amorphous indium gallium zinc oxide with an atomic ratio of In:Ga:Zn = 3:1:1, Zn atom (bonded to 4 O; 3.29 Å from the defect) at an O vacancy (charge +2; the missing O was bonded to 4 In; nearest metals In at 2.2 Å, In at 2.4 Å, In at 2.5 Å, In at 2.8 Å and Zn at 3.3 Å); r²SCAN (remark: such values missed their lab check; a learned potential made the glass; includes a lasting rearrangement of the glass); ⁶⁷Zn NQCC (C_Q): -13.1 MHz; asymmetry parameter of the nuclear quadrupole interaction: 0.77
interstitial oxygen close to the interface of SiO2 with the (11-20) face of 4H-SiC, depth of 0.0 Å in amorphous SiO2 from interface 1, 3 Si neighbor(s) in charge state +2, 2 Si neighbor(s) in charge state -2; HSE06 (remark: one site in one model; includes a wider rearrangement of the stack; the defect moves or rebonds away from this site; its depth differs with its charge; this method missed its lab check; includes rebonding); mass-weighted atomic displacement on charge capture or emission, ΔQ (+2/0): 13.4 amu^½ Å
GaAs (No. 216), carbon on the gallium sublattice at the Ga core of a vacancy-type Frank partial, 1/3⟨111⟩ partial dislocation, line along ⟨110⟩, fault in the (111) plane, core configuration of lowest energy found, periodic images of the defect 16.0 Å apart along the line; HSE06 on r2SCAN geometries (remark: the same calculation in r2SCAN missed its lab check in Si; includes the potential of a charged line, which depends on the cell); dislocation binding energy with the Fermi level at the middle of the band gap, positive if attractive, defect charge +1 in the bulk and -1 at the dislocation core: 1.74 eV; dislocation binding energy of the defect with charge +1, positive if attractive: 1.43 eV; dislocation binding energy of the defect with charge -1, positive if attractive: 2.78 eV
adsorbate-free Nb(110) surface, ordered monolayer of the phosphonic acid C6H7O3P (R-PO(OH)2 → RPO3H* + ½ H2, R = phenyl), 5.21 molecules/nm², 2 per cell; rev-vdW-DF2 (remark: a packing that reacted further is lower, so the layer may not last); average number of bonds to the surface: 3 per molecule; mean bond length between adsorbate O and surface Nb: 2.28 angstrom
V_O + 2H defect close to the orthorhombic Hf0.5Zr0.5O2(100)/amorphous SiO2 interface, 5.9 Å beyond interface 1, inside orthorhombic Hf0.5Zr0.5O2; HSE06 (remark: one site in one model); total spin magnetisation in charge state -4: 0.00 Bohr magnetons
amorphous In-Zn-O with In:Zn = 1:2, O atom (bonded to 2 In and 2 Zn; 3.82 Å from the defect) at an O vacancy (charge 0; the missing O was bonded to 1 In and 2 Zn; nearest metals Zn at 1.6 Å, Zn at 1.6 Å, In at 1.9 Å, Zn at 3.3 Å and Zn at 3.4 Å); LAK on r2SCAN geometries (remark: such values missed their lab check; a learned potential made the glass); C_Q (e²qQ/h) of ¹⁷O: 1.50 MHz
zincblende SiGe (No. 216), vanadium at the Si position, ordered alloy, defect charge -1, spin quantum number 1, close to Td; HSE06; combined contribution of all germanium atoms to the net spin magnetisation: -0.24 electrons; combined contribution of all silicon atoms to the net spin magnetisation: -0.06 electrons; combined contribution of all vanadium atoms to the net spin magnetisation: 2.31 electrons
SiHCl3* → SiCl3* + H* on the Si-terminated NbSi2(10-12) surface with 3.9 N(CH3)2/nm² preadsorbed, 1.53 nm² surface supercell; rev-vdW-DF2 (remark: the surface itself rearranges; the barrier may be too low, as DFT didn't follow the whole path); breaking Si-H bond distance at the TS: 2.23 angstrom; magnitude of the imaginary frequency at the transition state in the rigid-slab approximation: 86 cm^-1; net charge on the adsorbate at the saddle point (Bader partitioning): -0.87 e; ΔZPE‡ (forward): -0.13 eV
hydroxylated α-cristobalite SiO2(101) (single silanols, 4.9 OH/nm²), band of the symmetric B-O stretch of OH bonded to B (mixed with the Si-O stretch of O bonded to B and Si; motion of the slab's own bonds; one mode per cell) at the reacting site before the step B-O-H* + Hf(NMe2)4 → B-O-Hf(NMe2)3* + HNMe2 (earlier: BCl3 binds at O-H and loses Cl as HCl, then H2O replaces the grafted group's Cl with OH, releasing HCl (twice)), 1.6 nm² supercell; r2SCAN+rVV10 (remark: less sure, as it couples to atoms that were held); relative contribution of the named vibration to the band: 29 %
freestanding monolayer 2H-WTe2 with OH at the Te site; rev-vdW-DF2 (remark: the same atoms are lower as another defect; such values missed their lab check); charge-state transition level (+/0) referenced to the VBM: 0.56 eV; charge-state transition level (+/0) under the CBM: 0.53 eV; (+1/0) transition level referenced to vacuum: -4.33 eV; charge-state transition level (0/−) referenced to the VBM: 1.12 eV; charge-state transition level (0/−) under the CBM: -0.02 eV; (0/-1) transition level referenced to vacuum: -3.78 eV
a single Al adatom on Ru(10-10); PBEsol (remark: the same calculation in r2SCAN+rVV10 missed its lab check on metal adatoms); ΔE_ads from the free atom (negative = exothermic): -5.044 eV
the aqueous cleavage of the Ga-As bond of GaCl2(H2O)-AsH2 (a cluster model of GaAs) by HBr, 3 further explicit waters, etchant at 1 mol/L, its parts already together, an alternative to the lowest path found, a path on which the metal first binds the new group; PBE0-D3(BJ)/SMD//B3LYP-D4 (remark: this method missed its lab check; the metal has fewer neighbors than in many solids, so may react far more easily than its film; the metal may hold too few waters; ωB97M-V's barriers on metals are below measured ones); Gibbs energy of activation at 25 °C taken as the largest increase from the reactants or any preceding minimum: 33.6 kJ/mol
hydrogenated amorphous silicon, with 10% H (modelled as H12Si108), reaction Si-H + HCl → Si-Cl + H2 of one molecule with one Si-H bond, at one 1.49 Å bond picked as typical, with the attacked Si bonded to 2 H and 2 Si, and the leaving H to 1 Si, with the molecule beside it, before it reacts; r2SCAN+rVV10 (remark: a learned potential made the glass); Si–H distance for the scissile bond (attacked to departing atom): 1.54 angstrom; Si(attacked)–Cl(molecule) distance: 3.30 angstrom; d(Cl_molecule–H_transferred): 1.40 angstrom; H–H distance between the leaving and transferred atoms: 1.09 angstrom
a free-standing (10-10) film of 6 cation layers cut from wurtzite (P63mc) ZnO, 2×1 cell, bare, doped with 1 Ga for Zn and 1 N for O per 34 Å² cell, dopants in the outermost cation layer; one-shot HSE06 on r2SCAN+rVV10 orbitals and geometries (remark: not checked against measurements); solution energy (taking up β-Ga2O3 and NH3 and giving off wurtzite ZnO and H2O): 0.545 eV per Ga
amorphous In-Ga-Zn oxide (In:Ga:Zn = 2:1:2), O atom (bonded to 3 In and 1 Zn at 1.99 to 2.26 Å), defect-free, quenched sample 6; r2SCAN with semicore states (remark: such values missed their lab check; a learned potential made the glass); C_Q (e²qQ/h) of ¹⁷O: -2.42 MHz
BN (No. 216), Mg at the B position (Mg_{B}), charge +1, spin 1, about C3v symmetry, nucleus: B with 4 N at 1.53 to 1.57 Å, 1.53 Å from the atom with the most spin, mean of 6 alike; r2SCAN on HSE06 geometries (remark: probably depends on the cell's size; in a test radical the isotropic part was over 25% off the all-electron value); isotropic component of the boron-11 hyperfine interaction: -6.38 MHz; b(¹¹B) (A∥ = a + 2b): 0.56 MHz
Mo5Si3 film grown by thermal ALD from sequential MoO2Cl2 and SiH3N(CH3)2 exposures, in that order, on Si-terminated Mo5Si3(110), doses: 10 Pa for 2 s then 100 Pa for 10 s, with 5 s purges; a mean-field microkinetic model on optB88-vdW//rev-vdW-DF2 (worse than guessing on published processes) (remark: this model missed its lab check; some by-products' volatility is assumed; saturation is unsure, as dense layers rebuild the surface; no growth of Mo5Si3, with solid C favoured; that may be false, as this functional puts deposition too far uphill; not yet steady); net growth per cycle of molybdenum at a deposition temperature of 200 °C: 0.00 atoms/nm²; net growth per cycle of silicon at a deposition temperature of 200 °C: 0.00 atoms/nm²
TiN(111), with a full layer of O in the places of the next N, and H on one O in three, reaction O-H* + SiH3(NiPr2) → O-SiH3* + HNiPr2 (first ligand exchange), 0.93 nm² cell; rev-vdW-DF2//r2SCAN+rVV10 (remark: not checked against measurements); binding energy before reaction (negative if bound): -0.87 eV; reaction energy after desorption of the gaseous product, relative to the separated reactants: -0.63 eV; reaction energy from separated reactants to separated products, best site found: -0.74 eV; reaction energy excluding product desorption (separated reactants to adsorbed products): -1.14 eV; energy needed to release the adsorbed product into the gas phase: 0.51 eV
B3 AlP, Re at the Al position (Re_{Al}); r2SCAN with HSE06 band edges (remark: such peaks were too low in GaN); peak emission energy Eem for electron capture at charge +1 (if radiative): 1.09 eV
interstitially incorporated Ga in amorphous W4N, geometry-optimized from the largest cavities, site average; PBEsol on r2SCAN geometries (remark: the same calculation in r2SCAN missed its lab check; a learned potential made the glass; the glass settled further at some sites; single hops understate the barrier to diffusion); min Em (single hop): 1.40 eV; solution energy at the saddle point of the lowest-barrier hop, relative to bulk Ga: 1.95 eV
diamond cubic Si (No. 227), vacancy-Te pair (V_{Si}–Te_{Si}), charge state 0, S = 1, approximately C_3v symmetry; r2SCAN on HSE06 geometries (remark: the ground state is unsure); combined contribution of all silicon atoms to the net spin magnetisation: 1.98 electrons; combined contribution of all tellurium atoms to the net spin magnetisation: 0.02 electrons
TiSi2(111) surface reaction SiHCl3* → SiCl3* + H* (C54 structure, Si-terminated slab, 8.8 at./nm² of preadsorbed Br), 1.36 nm² surface supercell; harmonic transition-state theory on rev-vdW-DF2 (remark: this method missed its lab check on clean surfaces' barriers; the layer has a lower arrangement that the search missed; the surface itself rearranges; the search may have missed a lower arrangement of the layer; may include a further rebuilding of the surface; the layer is metastable; may be too fast, as any rise to the separated fragments isn't counted); decadic logarithm of the reactive sticking coefficient at 300 °C in the absence of blocking by the layer: -13.4
(111)-oriented germanium in which every top surface atom carries one H atom, etch step (*Ge)GeCl3 + H2O(g) → *GeH + GeCl3(OH)(g) (H2O breaking the last Ge-Ge back bond), 1.25 nm² supercell; rev-vdW-DF2//r2SCAN+rVV10 (remark: r2SCAN+rVV10 missed its lab check on barriers); E(TS) − E(adsorbed reactants): 2.14 eV; transition-state energy relative to the separated reactants: 1.89 eV; backward activation energy Ea,b (adsorbed products as reference): 1.38 eV; largest forward energy span between any two states of the reaction profile, including desorption: 2.14 eV
amorphous In-Zn-O with In:Zn = 1:3, In atom (with a share of the trapped electrons; neighbours O at 2.03, 2.15 and 2.17 Å; nearest metal Zn at 2.50 Å; 1.77 Å from the defect) at an O vacancy with one H 3.4 Å away (charge -1; as H on metal; the missing O was bonded to 4 Zn; the metals nearest to the vacant site are In at 1.8 Å, Zn at 1.9 Å, Zn at 1.9 Å, Zn at 2.7 Å and Zn at 3.1 Å); r²SCAN (remark: a learned potential made the glass; it may ionize in a larger cell; metals trap two of the electrons, and in HSE06 such forms are almost never as stable as charge +1); Δns in the atomic sphere relative to the same atom without the defect: 0.16
the aqueous cleavage of the Ge-Si bond of GeH(SiH3)(OH)-SiH3 (a cluster model of SiGe) by F⁻ with NH4⁺, 3 further explicit waters, etchant at 1 mol/L, its parts already together, direct path with no adduct; ωB97M-V/C-PCM//B3LYP-D4 (remark: this method missed its lab check); reactant-complex free energy at 25 °C, referenced to the free reactants: 24.8 kJ/mol; ΔG of the intermediate vs. separated reactants (bond broken, new group bound to the center, 25 °C): 130.2 kJ/mol; relative Gibbs energy of TS2 (hydrogen transfer, 25 °C, separated reactants as zero): 131.6 kJ/mol; free energy of the product complex with respect to the isolated reactants at 25 °C: 7.5 kJ/mol
6L WS2 (AbA/CaC/AbA/BcB/AbA/BcB), stacking order: bottom → top, anions: uppercase; LDA (remark: not checked against measurements); VBM relative to the vacuum level above: -5.316 eV; conduction band minimum relative to the top vacuum level: -4.407 eV
CoSi (No. 198), suspended (110)-oriented film, 0.62 nm in thickness,, 12 layers, Si on both surfaces, cut plane 0.58 Å above the next Co/Si layer, 3.7 H per nm² as an ordered adlayer on the top surface, 300 K, current in the [001] direction; RPBE on rescaled r2SCAN geometries (remark: not checked against measurements; functionals differ widely on its moments); ballistic conductance per unit width: 2.43 G₀/nm; ballistic conductance per unit cross-sectional area: 0.300 ×10¹⁵ S/m²; ballistic conductance per unit area normalised by its bulk value: 3.97; (σ/τ)/(σ/τ)_bulk at equal constant τ: 4.34; percentage of ballistic conductance carried by majority-spin electrons: 59 %; ballistic conductance normalized to the clean-film value in the same crystallographic direction: 0.840
monoclinic HfO2 (P21/c), La on Hf's site next to S on O's site, in its lowest form at each charge; DD-r2SCAN (remark: not checked against measurements); relaxation volume of the defect with charge -1, electron chemical potential at the VBM: 16.1 Å³; relaxation volume for q = -1, EF at the CBM: 14.9 Å³; biaxial strain coefficient of the formation energy ((001) plane, tensile strain positive) in charge state -1, Fermi energy at the valence-band maximum: -559 meV/%; slope of defect formation energy vs. tensile strain, uniaxial stress along [100], charge -1, Fermi level at the valence band edge: -119 meV/%
Ta2C (No. 164), B interstitial defect (B_{i}), other low-energy position, B in place of a host C pushed off-site, B neighbors Ta ×6 and C ×1, B offset 0.11 Å from the nearest regular C lattice site; r2SCAN+rVV10 on rescaled r2SCAN geometries (remark: not checked against measurements); E − E_ref (no ZPE, ref. = most stable site in r2SCAN, with B adjacent to 6 Ta + 2 C): 0.01 eV
SiC (No. 216), C vacancy at the C-core 30° Shockley partial, Burgers vector 1/6⟨112⟩, line along ⟨110⟩, glide plane (111), core structure: glide set, with its core atoms paired along the line, one defect per 12.3 Å of line; HSE06 on r2SCAN geometries (remark: the same calculation in r2SCAN missed its lab check in Si); dislocation binding energy with the Fermi level at the middle of the band gap, positive if attractive, defect charge +2 in the bulk and +1 at the dislocation core: 2.37 eV; dislocation binding energy of the defect with charge +1, positive if attractive: 3.01 eV; dislocation binding energy of the defect with charge 0, positive if attractive: 3.56 eV
CH3N(CH2)CH2* → CH3N(CH)CH2* + H* on Pt(111); rev-vdW-DF2 (remark: not checked against measurements); ΔE_rxn (species adsorbed separately): -0.06 eV
bare W(110) slab, O atom (bonded to C) of intact adsorbed tricarbonyl(1,3-cyclohexadiene)ruthenium, adsorbed at a surface density of 0.88 × 10¹⁴ per cm²; r2SCAN+rVV10 (remark: partly dissociated, with a bond stretched by over 18%); O-C bond distance: 1.15 angstrom; height h above the top non-H atom of the adsorbate-free slab: 4.7 angstrom